compound	space group	system	theory	remark	result
manganese palladium oxide MnPdO4	P2_1/c	neutral Mn-on-Pd antisite defect (Mn_Pd), 36-atom host supercell	BEEF-vdW	-	cell spin magnetic moment 2.999 μ_B; largest atomic spin magnetic moment 2.609 μ_B
CuGaCl2I2	P1	neutral vacant Ga site (Va_Ga), 36-atom host supercell	PBEsol	-	cell spin magnetic moment 1 μ_B; largest atomic spin magnetic moment 0.236 μ_B
zinc-blende InSb	-	Gd atom occupying an In lattice site (Gd_In), 12.5% Gd doping	BEEF-vdW	-	cell spin magnetic moment 7.062 μ_B; largest atomic spin magnetic moment 6.789 μ_B
BaSr3Zr4O12	Pm	La substituting for Zr (site 1 of 2), 1 in 8	vdW-DF-C09	doubtful: the moment doesn't fit the electron count, so bands are partly filled on this k-mesh	cell spin magnetic moment 0.804 μ_B; largest atomic spin magnetic moment 0.122 μ_B
Cs2BrClF2	I4mm	neutral vacant Br site (Va_Br), 30-atom host supercell	mTASK	-	cell spin magnetic moment 1.001 μ_B; largest atomic spin magnetic moment 0.518 μ_B
WZ InAs	-	Si atom occupying an As lattice site (Si_As), 6.25% Si doping	r2SCAN+D3(BJ)	doubtful	cell spin magnetic moment 0.250 μ_B; largest atomic spin magnetic moment 0.029 μ_B
rubidium niobium chloride Rb2NbCl6	Fm-3m	vanadium atom occupying a Nb lattice site, 1 in every 4 substituted	r2SCAN+D3(BJ)	-	cell spin magnetic moment 4 μ_B
Mg2SiO4	P-3m1	Pt substituting for Mg (site 2 of 2), 1 in 12	PBEsol+SOC	-	cell spin magnetic moment 1.953 μ_B; largest atomic spin magnetic moment 1.232 μ_B; max. abs. orbital moment on a single atom 0.390 μ_B
Sr2InSbO6	C2/m	P substituting for O (3-fold site), 1 in 18	r2SCAN	-	cell spin magnetic moment 1 μ_B; largest atomic spin magnetic moment 0.482 μ_B
wurtzite-derived ZnSiN2	-	As atom occupying a Si lattice site (As_Si), 1 in every 8 substituted	PBEsol	doubtful: the cell isn't fully relaxed	cell spin magnetic moment 0.969 μ_B; largest atomic spin magnetic moment 0.208 μ_B
lithium strontium phosphide LiSrP	P4/nmm	neutral vacant Sr site (Va_Sr), 24-atom host supercell	r2SCAN	doubtful: the moment doesn't fit the electron count, so bands are partly filled on this k-mesh	cell spin magnetic moment 0.670 μ_B; largest atomic spin magnetic moment 0.162 μ_B
sulphotsumoite (Bi3Te2S)	-	Cr atom occupying a Bi lattice site (Cr_Bi) (next to 3 Bi), 1 in every 18 substituted	LDA+U	doubtful: the moment doesn't fit the electron count, so bands are partly filled on this k-mesh	cell spin magnetic moment 3.298 μ_B; largest atomic spin magnetic moment 4.062 μ_B
scandium indium aluminum nitride Sc3In2AlN6	P2/m	neutral vacant In site (Va_In), 24-atom host supercell	optB86b-vdW	doubtful	cell spin magnetic moment 0.111 μ_B; largest atomic spin magnetic moment 0.044 μ_B
Cs8SeCl5Br2	C2/m	close pair	r2SCAN	-	cell spin magnetic moment 2 μ_B; largest atomic spin magnetic moment 0.884 μ_B; defect–defect interaction energy (negative if attractive) -0.042 eV
cadmium tin zinc telluride CdSnZn2Te4	I-4	Ga atom occupying a Cd lattice site (Ga_Cd), 1 in every 4 substituted	LDA	doubtful	cell spin magnetic moment 0.490 μ_B; largest atomic spin magnetic moment 0.125 μ_B
VNCl4	P-1	Si atom occupying a N lattice site (Si_N), 1 in every 6 substituted	r2SCAN+D3(BJ)	-	cell spin magnetic moment 3 μ_B
indium gallium selenide In3GaSe4	P-6m2	P atom occupying a Se lattice site (P_Se) (site 1 of 4), 1 in every 24 substituted	LDA	doubtful	cell spin magnetic moment 0.101 μ_B; largest atomic spin magnetic moment 0.042 μ_B
indium niobium oxide InNbO4	P2/c	Gd atom occupying a Nb lattice site (Gd_Nb), 1 in every 4 substituted	PBEsol	-	cell spin magnetic moment 5 μ_B; largest atomic spin magnetic moment 6.558 μ_B
chalcopyrite CdSnAs2	-	Ru atom occupying a Cd lattice site (Ru_Cd), 1 in every 8 substituted	r2SCAN	doubtful	cell spin magnetic moment 0.001 μ_B; largest atomic spin magnetic moment 0.000 μ_B
yttrium iron arsenide YFe4As2	P4_2/mnm	Si atom occupying an As lattice site (Si_As), 1 in every 8 substituted	PBEsol	doubtful	cell spin magnetic moment 10.63 μ_B
YAgPd6O8	Pm-3	N substituting for O, 1 in 16	HSE06	doubtful	cell spin magnetic moment 1 μ_B
BaHOI	Pnma	Y substituting for Ba, 1 in 8	r2SCAN	-	cell spin magnetic moment 1 μ_B
cubic Laves phase NbCo2	-	Li atom occupying a Nb lattice site (Li_Nb), 1 in every 8 substituted	OFR2	doubtful	cell spin magnetic moment 6.186 μ_B; largest atomic spin magnetic moment 0.418 μ_B
Sn2Pt2S5Se3	Pm	P atom occupying a S lattice site (P_S) (site 2 of 5), 1 in every 10 substituted	rVV10	-	cell spin magnetic moment 0.921 μ_B; largest atomic spin magnetic moment 0.229 μ_B